Compound & Symmetry & Case & Method & Result \\
\hline
zinc hexafluorogermanate (ZnGeF6) & P-31c & - & PBEsol & 50th-percentile optical transition energy 12.74 eV \\
ordered Ga0.8Al0.2As & I-4 & +1% biaxial strain in the (001) plane & SCAN & direction-averaged hole mass mh (harmonic mean) 0.134 m_e; ΔE vs. the undeformed cell 1.618 meV per atom; half-trace of the in-plane stress tensor (compression negative) 1.190 GPa \\
Sc3Co4Si4 (scandium cobalt silicide) & Immm & - & r²SCAN & calculated energy gap 0.0 eV \\
AgSnGaF6 (silver tin gallium fluoride) & P3 & on the lattice of InSnGaF6 & HSE06 & calculated minimum direct band gap 4.979 eV \\
Nb-Ni compound NbNi8 & I4/mmm & +1.5% biaxial strain in the (100) plane & BEEF-vdW & DOS near EF (about ±0.2 eV) 1.239 states/eV per atom; spin polarisation near the Fermi level -28.86 %; maximum local spin moment 0.173 μ_B \\
skippenite (Bi2Se2Te) & - & +2.4% uniaxial strain along [0001] & LDA & CBM effective mass 0.13 m_e \\
MgCdHg2Se4 (magnesium cadmium mercury selenide) & P3m1 & -3% biaxial strain in the (0001) plane & LDA & ΔE vs. the undeformed cell 13.49 meV per atom; half-trace of the in-plane stress tensor (compression negative) -2.600 GPa \\
ScZn3AlO6 (scandium zinc aluminum oxide) & R3m & - & r²SCAN & formation energy per atom -2.5 eV/atom \\